DFT results

r2SCAN run on wurtzite AlN with Ca on 8.33% of the cation sites and Hf on 8.33% of the cation sites, stress-free, one quasi-random Al40Ca4Hf4N48 cell, lowest unconstrained path found for polarization reversal in 48 formula units (remark: not checked against measurements) finished: energy barrier to polarisation reversal, ΔEb = 69.9 meV per formula unit
r2SCAN run on β-gallium oxide in C2/m, Ag-for-Ga substitution, on the Ga site with 6 O neighbours at a mean 2.00 Å, net spin 2 μB at charge 0 and 1 μB at charge -1 (remark: the host also self-traps holes; such energies were too low in their lab check) finished: vertical emission energy for radiative hole capture at charge state -1 = 0.87 eV, vertical photoionization energy for hole emission from charge state 0 = 2.66 eV
ωB97M-V//ωB97X-D3(BJ) run on gas-phase dissociation MeC≡CMe⁺ → CH3CC⁺ (rearranged) + CH3, parent molecule: 2-butyne (remark: not checked against measurements) finished: dissociation energy at 0 K = 4.62 eV
one-shot HSE06 on r²SCAN+rVV10 orbitals and geometries run on a free-standing (-101) film of 8 cation layers cut from monoclinic (P21/c) HfO2, at +3% biaxial strain, bare (remark: not checked against measurements) finished: surface formation energy (mean of both faces, relative to the equally strained crystal) = 1.33 J m-2, total energy referenced to the zero-strain bulk monoclinic phase (space group P21/c) = 461.4 meV per cation, excess energy of the equally strained parent bulk over the zero-strain bulk monoclinic polymorph (P21/c) = 78.3 meV per cation
HSE06 run on zinc-blende silicon carbide, Au-for-C substitution finished: closest gold–silicon distance, charge state +3 = 2.32 angstrom, displacement of Au from the lattice site in charge state +3 = 0.01 angstrom, closest gold–silicon distance, charge state +2 = 2.29 angstrom, displacement of Au from the lattice site in charge state +2 = 0.14 angstrom, closest gold–silicon distance, charge state +1 = 2.29 angstrom, displacement of Au from the lattice site in charge state +1 = 0.29 angstrom
ωB97M-V//ωB97X-D3(BJ) run on the gas-phase dissociative ionization e⁻ + Me-amd → CH3NC(CH3)NCH2⁺ + H + 2 e⁻, parent molecule: the neutral radical of the N,N'-dimethylacetamidinato ligand (remark: not checked against measurements) finished: minimum energy thermochemically required for the reaction at 0 K = 10.10 eV
LDA run on parallel bilayer of BN midway between Ab Bc and Ab Ca stacking, at -4% biaxial strain, sites lettered from the bottom, anions in capitals (remark: not checked against measurements) finished: energy relative to Ab Bc stacking = 3.84 meV per unit cell, distance from the top atomic plane of the lower layer to the bottom atomic plane of the upper layer = 3.266 angstrom
r²SCAN+rVV10 run on a free-standing (100) film of 8 cation layers cut from rock salt (Fm-3m) MgO, 2×2 cell, with 2 HF taken up on each face per 35 Å² cell (remark: not checked against measurements) finished: interlayer spacing between cation layers 1 and 2 (numbered from the surface, averaged over both faces) = 2.173 angstrom, interlayer spacing between cation layers 2 and 3 (numbered from the surface, averaged over both faces) = 2.088 angstrom, interlayer spacing between cation layers 3 and 4 (numbered from the surface, averaged over both faces) = 2.096 angstrom, interlayer spacing between cation layers 4 and 5 (numbered from the surface, averaged over both faces) = 2.094 angstrom
PBEsol run on cobalt disilicide (CoSi₂) in Fm3̄m, fluorite-type structure, under a constant hydrostatic tension of 2 GPa finished: a = 5.333 angstrom [experimental value: CoSi2 (fluorite, Fm-3m) at ambient pressure: a = 5.365 Å (298 K)]
ωB97M-V//ωB97X-D3(BJ) run on the gas-phase dissociation AlMePh⁺ → AlMe + Ph⁺ (remark: not checked against measurements) finished: dissociation energy at 0 K = 4.36 eV
r²SCAN on HSE06 geometries run on wurtzite GaN in P63mc, interstitial Ni, charge +1, spin 1/2, about Cs symmetry, nucleus: Ga with 4 N at 1.94 to 1.95 Å, 3.92 Å from the atom with the most spin, mean of 2 alike (remark: the isotropic part lacks core polarization; in a test radical the isotropic part was over 25% off the all-electron value) finished: Fermi contact term for ⁶⁹Ga = 62.4 MHz, ⁶⁹Ga anisotropic hyperfine parameter b (A∥ = a + 2b) = 5.58 MHz
ωB97M-V without VV10//ωB97X-D3(BJ) run on gaseous GaH2Ph, name: dihydrido(phenyl)gallium (remark: not checked against measurements) finished: α_iso (static, electronic) = 15.1 Å^3
HSE06 run on zinc-blende Si₀.₅Ge₀.₅, vacant Si site, an ordered alloy, charge +1, spin 1/2, about C3v symmetry, nucleus: Si with 4 Ge at 2.40 to 2.43 Å, 5.95 Å from the atom with the most spin, mean of 3 alike (remark: sensitive to the k-mesh) finished: integrated spin magnetization in the atom's Voronoi volume = 0.022 electrons, local s-channel spin population (PAW-sphere projection) = 0.001 electrons, integrated p spin density inside the atomic PAW sphere = 0.009 electrons
harmonic transition-state theory on r²SCAN+rVV10//rev-vdW-DF2 run on Ta(NH₂)F₅(ads) → Ta(NH₂)F₄(ads) + F(ads) on ε-TaN(101̄1) (N termination) (remark: the same calculation in rev-vdW-DF2 missed its lab check on barriers; a bond is so stretched that an adsorbate may be little more than its pieces; the path may not begin at the reactant's pose; the saddle is mainly another motion than the bond's breaking) finished: log10 of the forward rate constant in s⁻¹ at 200 °C = 10.7, log10 of the forward rate constant in s⁻¹ at 300 °C = 11.2, log10 of the forward rate constant in s⁻¹ at 400 °C = 11.5
ωB97M-V//ωB97X-D3(BJ) run on the gas-phase dissociation GeCl(OH)3⁻ → Ge(OH)3⁻ + Cl (remark: not checked against measurements) finished: dissociation energy at 0 K = 2.43 eV
r2SCAN run on fluorine interstitial defect in amorphous In-Ga-Zn oxide of metal composition In:Ga:Zn = 1:1:2, charge -1, as a fluoride ion, with F bonded to Ga at 1.90 Å, In at 2.22 Å (remark: a learned potential made the glass) finished: maximum harmonic wavenumber ν̃_max of the defect atoms, host held fixed = 436 cm^-1, QTAIM charge of that F atom = -0.79 e
r²SCAN+rVV10//rev-vdW-DF2 run on SiN on the Al-terminated (001) surface of θ-phase CuAl₂ (remark: the same calculation in rev-vdW-DF2 missed its lab check) finished: formation energy w.r.t. NH₃(g) + SiH₄(g) + H₂(g) = -0.10 eV
rev-vdW-DF2//r²SCAN+rVV10 run on amorphous Si₃N₄ with 4.3×10¹⁴ cm⁻² NH₂ and 4.3×10¹⁴ cm⁻² NH, reaction N-H* + SiCl4 → N-SiCl3* + HCl, 1.16 nm² cell (remark: r2SCAN+rVV10 missed its lab check on barriers; includes a surface proton's move; its edge-sharing tetrahedra may be unusually reactive; one patch of a glass that a learned potential made; the slab has a lower form) finished: activation energy Ea referenced to the adsorbed state = 0.69 eV
PBEsol run on zirconium nitride (ZrN) in Fm3̄m, random distribution of zirconium vacancies, 12.0 per 100 lattice sites, or 24% of the Zr sites finished: RMS atomic displacement from lattice sites = 0.27 angstrom, largest principal strain against the perfect crystal at equal volume (in any cell, uncertain by up to 2 points) = 1.1 %
HSE06 ΔSCF run on orthorhombic HfO₂(100) slab supported on non-crystalline SiO₂, mean line of the regular O atoms inside the orthorhombic HfO2 in a stack (remark: one small model of the interface) finished: core-level O 1s binding energy (from the valence band maximum of orthorhombic HfO2, calibrated to one measured line) = 527.34 eV
r²SCAN+rVV10 run on F-terminated Si(100)-(2×1) (one F per dimer atom), etch step (*Ge)2(*GeF)SiF + HF(g) → (*Ge)(*GeF)SiF2 + *GeH (HF breaking the Si-Ge back bond; Ge in place of three of the site's Si neighbours), 1.18 nm² cell finished: final-state length of the newly formed Si–F bond = 1.59 angstrom, final-state length of the newly formed Ge–H bond = 1.53 angstrom
LAK on r²SCAN geometries run on a-In–Ga–Zn–O with cation ratio In:Ga:Zn = 2:1:3, H atom (neighbours Zn at 1.67 Å (which has 3 O), In at 1.96 Å (4 O); nearest O at 2.57 and 2.77 Å) at interstitial H (charge -1; as H on metal; nearest metals Zn at 1.7 Å, In at 2.0 Å, Zn at 3.0 Å, In at 3.0 Å and Zn at 3.5 Å) (remark: such values missed their lab check, which had only other elements; a learned potential made the glass; usually not the lowest form at this charge) finished: NQCC C_Q for ²H = 0.064 MHz, η (EFG) = 0.22
LDA run on Mn-doped polar orthorhombic HfO₂ (Pca2₁) with Mn on 3.12% of cation sites and charge-compensating vacancies on 1.56% of O sites, stress-free, one quasi-random Hf31MnO63 cell, single domain, axis 1 the long one and 3 along the polarization as counted from fluorite (remark: not checked against measurements) finished: elastic constant C44 = 88 GPa, elastic constant C55 = 92 GPa, elastic constant C66 = 131 GPa
PBE0-D3(BJ) on r²SCAN+rVV10 geometries run on BSG dielectric containing four boron atoms per 15 silicon atoms (represented by Si₃₀B₈O₇₂), reaction B-O + HF → B-F + H-O of one molecule with one B-O bond, at one 1.37 Å bond picked for a low transition state, with the attacked B bonded to 3 O, and the leaving O to 1 B and 1 Si at an angle of 125° to the bond (remark: the glass is a bond-switching model) finished: theoretical Γ-point band gap of the cell before the molecule is introduced = 8.24 eV, theoretical zone-center band gap of the supercell with the intact molecule next to the reaction site = 8.23 eV
HSE06 on r²SCAN+rVV10 geometries run on cubic NaCl-structured GaN with anion-site O (12.5% of anion sites) compensated by cation-site vacancies (4.17% of cation sites), stress-free, Ga46N42O6 cell (remark: the same calculation in r2SCAN+rVV10 missed its lab check) finished: total energy relative to the wurtzite structure = 830.4 meV per formula unit
transition-state theory on ωB97M-V//r²SCAN+rVV10 run on Cl-covered α-cristobalite SiO₂(101) (Cl coverage 4.9 nm⁻²), reaction Cl* + SiMe3(NMe2) → NMe2* + SiMe3Cl (SiMe3(NMe2) = (dimethylamino)trimethylsilane), 1.63 nm² cell, gas at 10 Pa (remark: r2SCAN+rVV10 missed its lab check on sticking probabilities) finished: Arrhenius activation energy for reaction from the adsorbed state (250 °C) = 1.64 eV, log10[k(250 °C)/s⁻¹] for the adsorbed precursor state reacting = -6.6, log kb (base 10, backward reaction, s⁻¹) at 250 °C = -7.9, log10 of the reactive sticking probability at 250 °C = -19.7
r²SCAN + transition-state theory with r²SCAN vibrations run on AuAl in P2₁/m, Al_Au–V_Au defect complex, cell with β = 92° (remark: this method missed its lab check on diffusion in compounds; a lower path may exist) finished: log10(D_defect,b / cm² s⁻¹) at 300 °C = -10.2
ωB97M-V//ωB97X-D3(BJ) run on the gas-phase dissociation TaF5(PH3) → TaF5 + PH3 (remark: not checked against measurements) finished: dissociation energy at 0 K = 0.56 eV
ωB97M(2)//PBE0-D3(BJ) run on gaseous Bi(NMe2) (remark: a ground state's spin is unsure) finished: open-shell broken-symmetry singlet energy relative to the triplet = 11.6 kJ/mol
HSE06+rVV10 on r²SCAN+rVV10 geometries run on one Zn atom on free-standing monolayer 1H-WS2 with two neighbouring empty S columns (remark: the same calculation in r2SCAN+rVV10 missed its lab check) finished: −ΔE_ads at the most stable site, relative to the free atom = 1.23 eV, ETS (through-sheet penetration, free atom = 0) = 0.81 eV, lowest-energy-site energy with respect to an adatom on the pristine monolayer = -1.03 eV, ΔETS for passing through the sheet (ref. adatom on pristine sheet) = 1.01 eV
CCSD(T)//ωB97X-D3(BJ) run on dissociative ionization of gaseous MoOF₃ into MoOF₂ + F⁺ + 2 e⁻ by electron impact (remark: not checked against measurements; some of this molecule's thresholds have a large triples correction) finished: minimum energy thermochemically required for the reaction at 0 K = 21.93 eV
RPBE//rev-vdW-DF2 run on the reaction MoO2Cl2* → MoOCl2* + O* on Si-terminated tetragonal MoSi2(112) precovered with 7.3 H per nm², 1.24 nm² cell (remark: the surface itself rearranges; the layer rearranges into a higher form than its reference, and a lower one may exist) finished: Ea,app (from the gas-phase reactant) = -0.32 eV